Q: What does DFT-PBEsol give for elpasolite Cs2NaYbCl6 ((001) biaxial strain, ε = -2.4%) (remark: 4f levels left out)?
A: The energy relative to the unstrained cell is 6.450 meV/atom and the mean in-plane stress, positive in tension is -1.442 GPa.

Q: What does SevenNet-0 (machine-learned potential) give for tetragonal perovskite SrSnO3 ((001) biaxial strain, ε = -3%)?
A: The energy relative to the unstrained cell is 19.71 meV/atom and the mean in-plane stress, positive in tension is -7.952 GPa.

Task: estimate the MACE-MPA-0 (machine-learned potential) result for Ag4Ru5 (space group I4/mmm).
Answer: elastic constant C44 59.15 GPa, Poisson's ratio (Hill average) 0.290, longitudinal speed of sound in a polycrystal 4.776 km/s, transverse speed of sound in a polycrystal 2.597 km/s and elastic Debye temperature 344.6 K

Q: What does DFT (LDA) give for PbZn5Se6 (space group P3m1) (in the PbZn5S6 lattice)?
A: The computed smallest direct gap is 1.025 eV.

Task: estimate the AM05 result for TiMoN2 (space group P6_3/mmc) (+2.25% shear, axes [1-100] and [0001]).
Answer: density of states within about 0.2 eV of the Fermi level 0.431 states/eV per atom

Q: What does PBEsol+SOC give for PuSi (space group Pm-3m)?
A: The computed band gap is 0.00 eV.

Q: What does r2SCAN+SOC give for Ti5NbCu6 (space group Immm)?
A: The volume is 14.3 Å³/atom.

Q: What does SevenNet-0+D3(BJ) (machine-learned potential) give for Mg2Zn2SeTe3 (space group P3m1)?
A: The formation energy is -0.69 eV/atom.